First-principles data

PBEsol predicts that nitrogen replacing carbon (N_C) in tetragonal LaC2 (1-in-16 replacement) has a density of states N(E) averaged over approximately E_F ± 0.4 eV of 0.333 states/eV per atom.
LDA predicts that the (11-20) ordered Cd0.5Hg0.5S0.5Se0.5 surface [No. 160] (4.2-Å-thick slab) has a surface energy of 0.33 J/m^2.
PBE predicts that the (110) surface of zinc-blende ZnSe [F-43m] (10.0 Å film) (remark: doubtful: it includes the strain energy of another functional's geometry) has a surface energy of 0.39 J/m^2. Experiment gives the (110) surface of ZnSe (F-43m) a surface energy of 0.6 J/m² ((110) face, fracture energy, fracture experiments).
PBE predicts that the (110) TiWMoNi surface [No. 216] (6.6-Å-thick slab) has a density of states N(E) averaged over approximately E_F ± 0.2 eV of 1.184 states/eV per atom.
PBEsol+D3(BJ) predicts that a neutral Si vacancy in Li2SiO3 [Cmc21] (36-atom cell) has a net magnetic moment of the simulation cell (spin only) of 2 μ_B and a largest single-site spin moment (m_max) of 0.856 μ_B.
PBE predicts that RuNiSi4 [No. 65] (biaxially strained by +3% in the (110) plane ({100} in cubic notation)) has a length of lattice vector a of 5.285 Å, a b of 5.655 Å and a length of lattice vector c of 5.846 Å.
r²SCAN gives a neutral silicon vacancy (V_Si) in ordered Ge0.8Si0.2 [No. 44] (supercell of 30 atoms) a mean outward relaxation of the nearest neighbours around the defect of -0.517 Å and a max. displacement of host atoms of 1.907 Å.
PBEsol predicts that a neutral silicon vacancy (V_Si) (site 3 of 5) in ordered PbGe2.5Si2.5 [No. 156] (supercell of 36 atoms) has a mean outward relaxation of the nearest neighbours around the defect of -0.436 Å and a max. displacement of host atoms of 1.421 Å.
HSE06 predicts that HfNbVTiO8 [Pmmm] has a largest single-site spin moment (m_max) of 1.429 μ_B.
RPBE gives the (11-20) PbAs2O6 surface [No. 162] (7.5-Å-thick slab) an E_vac − E_CBM of 4.22 eV.
PBEsol predicts that the (100) W2MoSi6 surface [No. 12] (11.7-Å-thick slab) has a density of states N(E) averaged over approximately E_F ± 0.2 eV of 0.450 states/eV per atom.
PBEsol predicts that a sheet of VSSe [No. 156] (4 ML) (remark: doubtful) has a work function Φ of 4.97 eV.
PBE+D3 predicts that a neutral antimony vacancy (V_Sb) (site 3 of 3) in InSb3Te6 [No. 8] (supercell size: 30 atoms, reference: pure elements) has a formation enthalpy of 1.65 eV.
PBE gives a (11-20) film of AlCu (roughly 8 Å in thickness, a {110} face of the cubic parent, outermost copper substituted with platinum) (remark: doubtful) a density of states N(E) averaged over approximately E_F ± 0.2 eV of 0.347 states/eV per atom.
LDA gives manganese replacing scandium (Mn_Sc) (site 1 of 2) in ordered Sc0.5In0.25Al0.25N [No. 10] (ε_biaxial = -0.5%, strain plane (001) in the ordered-cell basis, doping level 1/8) a ΔE_sub of 4.03 eV.
SevenNet-l3i5 (machine-learned potential) predicts that the (110) WMoN surface [No. 109] (7.5-Å-thick slab) has a surface energy of 2.60 J/m^2.
SevenNet-l3i5 (machine-learned potential) gives Ba2FeTaO6 [No. 123] a Voigt–Reuss–Hill shear modulus of 87.60 GPa, a modulus of elasticity (Hill average) of 218.5 GPa, an elastic tensor component C11 of 287.8 GPa, an elastic tensor component C12 of 97.44 GPa, an elastic tensor component C13 of 89.15 GPa and an elastic tensor component C33 of 194.1 GPa.
PET-OMat-S (machine-learned potential) predicts that In2Al2P3As [Pmm2] has a cell volume per atom of 24.1 Å^3/atom.
PBE gives In4AsPO10 [No. 1] a length of lattice vector a of 5.365 Å, a b of 6.523 Å and a length of lattice vector c of 7.037 Å.
PBEsol gives silicon replacing gallium (Si_Ga) (next to 3 As and 1 P) in ordered Ga0.5Al0.5P0.5As0.5 [No. 156] (1-in-8 replacement) (remark: doubtful) a net magnetic moment of the simulation cell (spin only) of 0.175 μ_B and a largest single-site spin moment (m_max) of 0.012 μ_B.
PBEsol predicts that ZrSc3InGa [No. 156] has a density of states N(E) averaged over approximately E_F ± 0.4 eV of 1.092 states/eV per atom.
PBE gives chlorine replacing sulfur (Cl_S) (site 3 of 3) in ordered W0.25Mo0.75S0.75Te1.25 [No. 1] (1-in-6 replacement) (remark: doubtful: it includes the strain energy of another functional's geometry) a ΔE_sub of 1.11 eV.
PBE predicts that the (11-20) ordered Al0.5In0.5N surface [No. 166] (4.6-Å-thick slab) has a surface energy of 1.86 J/m^2.
PBE predicts that a sheet of ordered Zr0.5Ti0.5Te1.25Se0.75 has an alloy formation energy referenced to the corresponding ZrTiSe4 and ZrTiTe4 sheets of 4.092 meV per atom.
PBEsol predicts that Al2B3N5 [No. 5] has a length of lattice vector a of 8.593 Å, a b of 3.960 Å, a length of lattice vector c of 6.078 Å, a crystal density of 3.445 g cm⁻³, an average nearest-neighbor distance of 1.641 Å and a β (conventional cell) of 133.2 °.
SevenNet-0 (machine-learned potential) gives a neutral Hg vacancy in beta-HgS [F-43m] (32-atom cell, Hg-rich) a formation enthalpy of 1.58 eV.
SevenNet-0 (machine-learned potential) gives the (001) surface plane of moganite (SiO2) (10.3-Å-thick slab) a surface energy of 1.96 J/m^2. Measurements on SiO2 (amorphous, fused silica) find a mean surface energy of 0.3 J/m² (approximate, solid-vapour).
PET-OMAD-S (machine-learned potential) predicts that the (100) PdS2 surface [No. 61] (8.3-Å-thick slab) has a surface energy of 0.81 J/m^2.
PBEsol gives the (110) surface of RuAl2Co [Fm-3m] (6.2 Å film) a surface energy of 2.55 J/m^2.
PBE gives face-centered cubic Pd a direction-averaged Drude plasma frequency of 7.037 eV and a directionally averaged resistivity–mean free path product of 4.333 10⁻¹⁶ Ω m². In experiments on it, the plasma energy is 5.67 eV (from infrared Drude fit, optical).
TPSS gives a neutral H interstitial in W2B [I4/mcm] (24-atom cell, W-rich) (remark: doubtful: it includes the strain energy of another functional's geometry) a formation enthalpy of 0.88 eV.
PBE predicts that a (11-20) film of YAlO3 (about 11 Å thick (on the ordered crystal's own axes)) has an E_vac − E_CBM of 2.46 eV.